With r2SCAN meta-GGA, we obtain for La$_2$Y$_2$GePTe$_2$ in Cmmm (1 + 1 superlattice) a formation energy of -1.5 eV per atom.